With r2SCAN, we obtain for Ir-site Zn at the [1-10] symmetric tilt Σ3 (112) grain boundary in CsCl-type IrAl (substituting on the most compressed Ir site, one solute atom per 0.88 nm²) (remark: not checked against measurements) a segregation energy E_seg (zero: solute substituting in bulk IrAl, negative: bound) of -0.06 eV.